DFT results

crystal  symmetry  functional  result
BaPdHg  P63/mmc  DFT (PBEsol)  phonon contribution to the resistivity at T = 300 K along the best-conducting axis 18.44 uOhm cm; ratio of the largest to the smallest principal resistivity 2.14; electron-phonon resistivity at 77 K in the Ziman approximation 5.27 uOhm cm; temperature coefficient of the phonon-limited resistivity at 300 K 0.34 % per K; Drude relaxation time at 300 K 12.9 fs; DFT-PBEsol intraband plasma frequency 4.11 eV
L12 MgAg3  Pm-3m  DFT (PBEsol)  phonon contribution to the resistivity at T = 300 K along the best-conducting axis 2.96 uOhm cm; ratio of the largest to the smallest principal resistivity 1.00; electron-phonon resistivity at 77 K in the Ziman approximation 0.56 uOhm cm; temperature coefficient of the phonon-limited resistivity at 300 K 0.35 % per K; Drude relaxation time at 300 K 22.0 fs; DFT-PBEsol intraband plasma frequency 8.67 eV
AlGeNa₄  P4/nmm  r2SCAN meta-GGA  phonon contribution to the resistivity at T = 300 K along the best-conducting axis 8.63 uOhm cm; ratio of the largest to the smallest principal resistivity 21.24; ρ_ph(77 K) from Ziman's formula with r2SCAN 2.53 uOhm cm; temperature coefficient of the phonon-limited resistivity at 300 K in r2SCAN 0.348 % per K; Drude relaxation time at 300 K (r2SCAN) 32.7 fs; r2SCAN plasma frequency 3.44 eV
AlLiZn₂  P6̄m2  r2SCAN meta-GGA  phonon contribution to the resistivity at T = 300 K along the best-conducting axis 9.47 uOhm cm; ratio of the largest to the smallest principal resistivity 1.79; ρ_ph(77 K) from Ziman's formula with r2SCAN 1.99 uOhm cm; temperature coefficient of the phonon-limited resistivity at 300 K in r2SCAN 0.36 % per K; Drude relaxation time at 300 K (r2SCAN) 7.3 fs; r2SCAN plasma frequency 7.79 eV
LaNiZn  P6̄2m  r2SCAN meta-GGA  phonon contribution to the resistivity at T = 300 K along the best-conducting axis 51.27 uOhm cm
CuInLuZn  F4̄3m  DFT (PBEsol)  phonon contribution to the resistivity at T = 300 K along the best-conducting axis 9.98 uOhm cm; ratio of the largest to the smallest principal resistivity 1.00; electron-phonon resistivity at 77 K in the Ziman approximation 2.01 uOhm cm; temperature coefficient of the phonon-limited resistivity at 300 K 0.35 % per K; Drude relaxation time at 300 K 13.4 fs; DFT-PBEsol intraband plasma frequency 6.04 eV
LaPt₂Sb₂Sr  P6₃/mmc  r2SCAN meta-GGA  phonon contribution to the resistivity at T = 300 K along the best-conducting axis 25.71 uOhm cm; ratio of the largest to the smallest principal resistivity 30.13; ρ_ph(77 K) from Ziman's formula with r2SCAN 8.17 uOhm cm; temperature coefficient of the phonon-limited resistivity at 300 K in r2SCAN 0.343 % per K; Drude relaxation time at 300 K (r2SCAN) 10.6 fs; r2SCAN plasma frequency 3.49 eV
CFLa₂  P3̄m1  DFT (PBEsol)  phonon contribution to the resistivity at T = 300 K along the best-conducting axis 106.53 uOhm cm; ratio of the largest to the smallest principal resistivity 5.02; electron-phonon resistivity at 77 K in the Ziman approximation 20.30 uOhm cm; temperature coefficient of the phonon-limited resistivity at 300 K 0.38 % per K; Drude relaxation time at 300 K 7.8 fs; DFT-PBEsol intraband plasma frequency 2.08 eV
SiTeTi  P4/nmm  r2SCAN meta-GGA  phonon contribution to the resistivity at T = 300 K along the best-conducting axis 12.02 uOhm cm; ratio of the largest to the smallest principal resistivity 15.71; ρ_ph(77 K) from Ziman's formula with r2SCAN 1.76 uOhm cm; temperature coefficient of the phonon-limited resistivity at 300 K in r2SCAN 0.41 % per K; Drude relaxation time at 300 K (r2SCAN) 25.9 fs; r2SCAN plasma frequency 3.29 eV
H₄Li₄Rh  I4/m  r2SCAN meta-GGA  phonon contribution to the resistivity at T = 300 K along the best-conducting axis 9.95 uOhm cm
K₅Li₅Sb₂  P3̄m1  r2SCAN meta-GGA  phonon contribution to the resistivity at T = 300 K along the best-conducting axis 8.49 uOhm cm; ratio of the largest to the smallest principal resistivity 17.53; ρ_ph(77 K) from Ziman's formula with r2SCAN 2.73 uOhm cm; temperature coefficient of the phonon-limited resistivity at 300 K in r2SCAN 0.344 % per K; Drude relaxation time at 300 K (r2SCAN) 53.4 fs; r2SCAN plasma frequency 2.72 eV
CdPt₂Zn  Pmmm  DFT (PBEsol)  phonon contribution to the resistivity at T = 300 K along the best-conducting axis 2.68 uOhm cm; ratio of the largest to the smallest principal resistivity 1.87; electron-phonon resistivity at 77 K in the Ziman approximation 0.73 uOhm cm; temperature coefficient of the phonon-limited resistivity at 300 K 0.35 % per K; Drude relaxation time at 300 K 27.9 fs; DFT-PBEsol intraband plasma frequency 6.91 eV
AlB2-type TaB2  P6/mmm  DFT (PBEsol)  phonon contribution to the resistivity at T = 300 K along the best-conducting axis 9.45 uOhm cm; ratio of the largest to the smallest principal resistivity 1.02; electron-phonon resistivity at 77 K in the Ziman approximation 1.29 uOhm cm; temperature coefficient of the phonon-limited resistivity at 300 K 0.42 % per K; Drude relaxation time at 300 K 6.0 fs; DFT-PBEsol intraband plasma frequency 9.20 eV
KRh2P2  I4/mmm  DFT (PBEsol)  phonon contribution to the resistivity at T = 300 K along the best-conducting axis 13.70 uOhm cm; ratio of the largest to the smallest principal resistivity 10.73; electron-phonon resistivity at 77 K in the Ziman approximation 2.40 uOhm cm; temperature coefficient of the phonon-limited resistivity at 300 K 0.39 % per K; Drude relaxation time at 300 K 20.3 fs; DFT-PBEsol intraband plasma frequency 3.50 eV
NiTe₂Zr₆  P6̄2m  DFT (PBEsol)  phonon contribution to the resistivity at T = 300 K along the best-conducting axis 16.28 uOhm cm; ratio of the largest to the smallest principal resistivity 13.87; electron-phonon resistivity at 77 K in the Ziman approximation 6.57 uOhm cm; temperature coefficient of the phonon-limited resistivity at 300 K 0.36 % per K; Drude relaxation time at 300 K 14.5 fs; DFT-PBEsol intraband plasma frequency 2.82 eV
Re3Ir  P63/mmc  DFT (PBEsol)  phonon contribution to the resistivity at T = 300 K along the best-conducting axis 11.80 uOhm cm; ratio of the largest to the smallest principal resistivity 1.95; 300 K nanowire resistivity for a square cross section 8 nm on a side 15.9 uOhm cm
RbK7ZnSn  P3m1  DFT (PBEsol)  phonon contribution to the resistivity at T = 300 K along the best-conducting axis 8.31 uOhm cm; ratio of the largest to the smallest principal resistivity 11.45; electron-phonon resistivity at 77 K in the Ziman approximation 2.75 uOhm cm; temperature coefficient of the phonon-limited resistivity at 300 K 0.339 % per K; Drude relaxation time at 300 K 41.3 fs; DFT-PBEsol intraband plasma frequency 3.15 eV
CdPd₂Zn  P4/mmm  DFT (PBEsol)  phonon contribution to the resistivity at T = 300 K along the best-conducting axis 2.42 uOhm cm; ratio of the largest to the smallest principal resistivity 1.76; electron-phonon resistivity at 77 K in the Ziman approximation 0.62 uOhm cm; temperature coefficient of the phonon-limited resistivity at 300 K 0.351 % per K; Drude relaxation time at 300 K 29.6 fs; DFT-PBEsol intraband plasma frequency 6.97 eV
CuGa₂Ti  P4/mmm  DFT (PBEsol)  phonon contribution to the resistivity at T = 300 K along the best-conducting axis 9.71 uOhm cm; ratio of the largest to the smallest principal resistivity 1.49; electron-phonon resistivity at 77 K in the Ziman approximation 1.69 uOhm cm; temperature coefficient of the phonon-limited resistivity at 300 K 0.37 % per K; Drude relaxation time at 300 K 18.0 fs; DFT-PBEsol intraband plasma frequency 4.67 eV
GaAl  I4/mmm  r2SCAN meta-GGA  phonon contribution to the resistivity at T = 300 K along the best-conducting axis 6.17 uOhm cm; ratio of the largest to the smallest principal resistivity 1.31; ρ_ph(77 K) from Ziman's formula with r2SCAN 1.14 uOhm cm; temperature coefficient of the phonon-limited resistivity at 300 K in r2SCAN 0.36 % per K; Drude relaxation time at 300 K (r2SCAN) 7.1 fs; r2SCAN plasma frequency 10.12 eV
Sc2CCl  P63/mmc  DFT (PBEsol)  phonon contribution to the resistivity at T = 300 K along the best-conducting axis 19.43 uOhm cm; ratio of the largest to the smallest principal resistivity 13.71; electron-phonon resistivity at 77 K in the Ziman approximation 1.88 uOhm cm; temperature coefficient of the phonon-limited resistivity at 300 K 0.44 % per K; Drude relaxation time at 300 K 14.8 fs; DFT-PBEsol intraband plasma frequency 3.43 eV
B₃Ru₂  P6₃/mmc  r2SCAN meta-GGA  phonon contribution to the resistivity at T = 300 K along the best-conducting axis 4.31 uOhm cm; ratio of the largest to the smallest principal resistivity 1.94; ρ_ph(77 K) from Ziman's formula with r2SCAN 0.35 uOhm cm; temperature coefficient of the phonon-limited resistivity at 300 K in r2SCAN 0.466 % per K; Drude relaxation time at 300 K (r2SCAN) 39.6 fs; r2SCAN plasma frequency 4.90 eV
Sc3Ir3SnP2  P-62m  r2SCAN meta-GGA  phonon contribution to the resistivity at T = 300 K along the best-conducting axis 13.74 uOhm cm; ratio of the largest to the smallest principal resistivity 8.47; ρ_ph(77 K) from Ziman's formula with r2SCAN 4.83 uOhm cm; temperature coefficient of the phonon-limited resistivity at 300 K in r2SCAN 0.37 % per K; Drude relaxation time at 300 K (r2SCAN) 13.2 fs; r2SCAN plasma frequency 3.33 eV
Pt2HfAl  P63/mmc  DFT (PBEsol)  phonon contribution to the resistivity at T = 300 K along the best-conducting axis 17.16 uOhm cm; ratio of the largest to the smallest principal resistivity 2.33; electron-phonon resistivity at 77 K in the Ziman approximation 3.50 uOhm cm; temperature coefficient of the phonon-limited resistivity at 300 K 0.36 % per K; Drude relaxation time at 300 K 12.1 fs; DFT-PBEsol intraband plasma frequency 4.36 eV